Computed values

Compound & Space group & Functional & Result \\
\hline
Y3InN & Pm-3m & DFT (r2SCAN) & ρph(300 K) along the best-conducting direction (r2SCAN) 25.13 μΩ·cm; resistivity anisotropy ρ_max/ρ_min (r2SCAN) 1; Ziman resistivity ρe-ph at T = 77 K (r²SCAN) 3.23 μΩ·cm; temperature coefficient of the phonon-limited resistivity at 300 K in r2SCAN 0.388 % per K; τ_Drude (300 K, r2SCAN) 19.7 fs; plasma energy ħω_p (r2SCAN) 3.14 eV \\
NbSiAs & P4/nmm & DFT (r2SCAN) & ρph(300 K) along the best-conducting direction (r2SCAN) 37.26 μΩ·cm; resistivity anisotropy ρ_max/ρ_min (r2SCAN) 1.38; Ziman resistivity ρe-ph at T = 77 K 5.26 μΩ·cm; temperature coefficient of the phonon-limited resistivity at 300 K in r2SCAN 0.381 % per K; τ_Drude (300 K, r2SCAN) 26.0 fs; plasma energy ħω_p (r2SCAN) 2.14 eV \\
Ca7Tl3N2 & Cmmm & DFT (r2SCAN) & ρph(300 K) along the best-conducting direction (r2SCAN) 20.87 μΩ·cm \\
HfTiSi2 & Amm2 & DFT (r2SCAN) & ρph(300 K) along the best-conducting direction (r2SCAN) 13.76 μΩ·cm; resistivity anisotropy ρ_max/ρ_min (r2SCAN) 1.26; Ziman resistivity ρe-ph at T = 77 K (r²SCAN) 1.59 μΩ·cm; temperature coefficient of the phonon-limited resistivity at 300 K in r2SCAN 0.404 % per K; τ_Drude (300 K, r2SCAN) 28.3 fs; plasma energy ħω_p (r2SCAN) 3.29 eV \\